Calculations on trigonal Cu2AsBr (space group P3m1) with PET-OMat-S (machine-learned potential) yield a formation energy of -0.02 eV/atom.

With DFT-PBEsol, we obtain for cubic K2LiBiI6 (space group Fm-3m) a formation energy of -1.13 eV/atom.

With RPBE, we obtain for hexagonal Cs6O2ICl (space group P-6m2) (remark: doubtful: it includes the strain energy of another functional's geometry) a formation energy of -1.20 eV/atom.

With PBE+U, we obtain for rhombohedral Ca3VRhO6 (space group R-3c) a formation energy of -2.64 eV/atom.

With DFT (LDA), we obtain for tetragonal Ta3Ge5 (space group P4/mmm) (remark: doubtful: it includes the strain energy of another functional's geometry) a formation energy of 0.19 eV/atom.

With DFT-PBEsol, we obtain for half-Heusler NbFeBi a formation energy of -0.02 eV/atom.

With DFT-PBE, we obtain for tetragonal SnZnSe2 (space group P4/mmm) a formation energy of -0.03 eV/atom.

With DFT-PBE, we obtain for hexagonal InVC2 (space group P63mc) (remark: doubtful: it includes the strain energy of another functional's geometry) a formation energy of 0.65 eV/atom.

With MACE-MPA-0 (machine-learned potential), we obtain for KYSn2O6 (space group Amm2) (started as Amm2) a formation energy of -2.19 eV/atom.

With DFT (LDA), we obtain for Sr2ZrGeO6 (space group Amm2) (remark: doubtful: it includes the strain energy of another functional's geometry) a formation energy of -3.17 eV/atom.

With DFT-PBE, we obtain for orthorhombic Ca2MgPdCu (space group Imm2) a formation energy of -0.39 eV/atom.

With DFT-PBE, we obtain for 2H-SiC (space group P63mc) (remark: doubtful: it includes the strain energy of another functional's geometry) a formation energy of -0.27 eV/atom. Experiment gives SiC (phase not stated) a formation enthalpy of -65.3 kJ/mol, or -0.338 eV/atom (298 K).